{"formula": "Ca3CuGa2P3S", "sg": "R3m", "xc": "r2SCANh", "volume [Å³ per atom]": 20.6}
{"formula": "SrNd2Ga2O7", "sg": "P1", "xc": "r²SCAN", "volume [Å³ per atom]": 12.5}
{"formula": "Mg3HfBe2B26", "sg": "P-1", "xc": "r2SCAN+rVV10", "bulk modulus [GPa]": 180}
{"formula": "KCdP(11-22) slab", "sg": "P6_3/mmc", "xc": "r²SCAN", "surface energy [J/m²]": 0.53}
{"formula": "MoBeSi", "sg": "Pnma", "xc": "r²SCAN", "calculated band gap [eV]": 0.00}
{"formula": "V5W3O20", "sg": "P1", "xc": "r2SCAN+U", "shear modulus [GPa]": 52, "Young's modulus [GPa]": 137}
{"formula": "Ti4Sn2O9", "sg": "C2", "xc": "r²SCAN", "net moment [μB per atom]": 0.13}
{"formula": "H-lanthanum orthoborate(100) slab", "xc": "r²SCAN", "surface energy [J/m²]": 0.78}